DFT results

According to rev-vdW-DF2, RhCl3 adsorbed on Rh(111) precovered with 7.0 CH3 per nm² (1.01 nm² cell) (remark: this method missed its lab check on clean surfaces) has an adsorption energy (negative if bound) of -3.62 eV.
At the r2SCAN+rVV10 level, Zr(NMe2)4 adsorbed on α-cristobalite SiO2(101) with 4.9 F per nm² (coverage 0.61 per nm², intact) (remark: at best metastable, as a reacted form is lower in r2SCAN+rVV10) shows a shortest bond from adsorbate Zr to surface F of 2.28 Å, a shortest bond from adsorbate N to surface Si of 1.85 Å, a largest change in Zr-N bond length on adsorption of 0.273 Å, a largest change in C-N bond length on adsorption of 0.037 Å and a largest change in C-H bond length on adsorption of -0.013 Å.
According to HSE06 ΔSCF on r2SCAN+rVV10 geometries, a C atom (in C6H14N; bonded to 3 H and C; one of 4 alike) of the adsorbed product of the step SiH3* → SiH2* + H* (earlier: SiH3(NiPr2) dissociates at its bond to NiPr2) on clean anatase-TiO2(101) slab (at a coverage of 0.86/nm²) (remark: its lab check passed, but had no case like this; the product may have lower forms) has a core-level C 1s binding energy (from the vacuum level of the adsorbate-free surface, calibrated to one measured line) of 289.63 eV.
According to r2SCAN+rVV10, tetragonal (P42/nmc) Hf0.5Zr0.5O2 with Ga on 6.25% of the cation sites and P on 6.25% of the cation sites (stress-free, one quasi-random Hf14Zr14Ga2P2O64 cell) (remark: not checked against measurements; the tetragonal cell is distorted, and is tetragonal only on average) has a Hill bulk modulus of 201 GPa and a Hill shear modulus of 54 GPa.
At the RPBE level, C diffusion along the Rh(111)/Ti(0001) coincidence interface (16:13 lattice match, 13.9° rotation, strains of 1.6% and 1.6% in Ti) (remark: the same calculation in r2SCAN missed its lab check; an idealized interface; metastable, as the host can rebuild around the defect; the defect probably lies lower away from the interface) shows an activation energy including any defect formation (along [-101]) of 0.74 eV, an activation energy including any defect formation (along [1-21]) of 0.74 eV, an activation energy in the easiest direction minus the bulk's of -0.80 eV and an activation energy in the easiest direction minus the bulk's, plus the segregation energy of -1.24 eV.
At the DD-r2SCAN level, Al on Hf's site next to Al on Hf's site in monoclinic HfO2 [P21/c] (net spin 0 μB at charge 0 and 1 μB at charge -1, in a metastable form at charge -1) (remark: one charge is never the lowest (negative U)) shows a transition level above valence band (0/-1) of 2.67 eV and a transition level below conduction band (0/-1) of 3.91 eV.
At the r2SCAN+rVV10 level, the Ru(0001)/w-Al0.67Sc0.33N(0001)/Ru(0001) junction in short circuit (8 cation planes thick, ordered alloy with zigzag chains of the rarer cation, hcp Ru strained to fit the film, abrupt single-domain model, with 2/3 N added for each outermost cation at its top interface, polarized toward the top interface, planes counted from the interface that the polarization points away from) (remark: not checked against measurements) shows a density of states at the Fermi level in cation plane 1 of 0.025 per eV per cation, a density of states at the Fermi level in cation plane 2 of 0.0026 per eV per cation, a density of states at the Fermi level in cation plane 3 of 0.00032 per eV per cation, a density of states at the Fermi level in cation plane 4 of 5.4e-05 per eV per cation, a density of states at the Fermi level in cation plane 5 of 6.3e-05 per eV per cation and a density of states at the Fermi level in cation plane 6 of 0.00033 per eV per cation.
At the r2SCAN+rVV10//rev-vdW-DF2 level, the reaction Ru(Me-amd)2(CO)2* → Ru(Me-amd)2(CO)* + CO* on Ru(0001) precovered with 13.2 Al per nm² (1.59 nm² cell, Me-amd: N,N'-dimethylacetamidinate) (remark: the same calculation in rev-vdW-DF2 missed its lab check on clean surfaces' barriers; the surface itself rearranges; the search may have missed a lower arrangement of the layer) shows an activation barrier from the adsorbed reactant of 1.21 eV and an energy of the transition state relative to the gas-phase reactant of -1.10 eV.